First-principles data

elemental silicon (Si), Tl$_\text{Si}$ defect, charge 0, spin 1/2, about C3v symmetry, nucleus: Si with 4 Si at 2.35 to 2.36 Å, 3.71 Å from the atom with the most spin, mean of 3 alike | DD-PBE0 on HSE06 geometries (remark: probably depends on the cell's size; the isotropic part lacks core polarization) | isotropic HFCC of ²⁹Si -7.26 MHz | anisotropic ²⁹Si hyperfine constant b (A∥ = a + 2b) -4.20 MHz